Computed values

Q: What does MACE-MPA-0 (machine-learned potential) give for tetragonal HgTa2O6 (P4_2/mnm) (remark: without LO-TO splitting)?
A: The ω_max(Γ) is 865 cm^-1.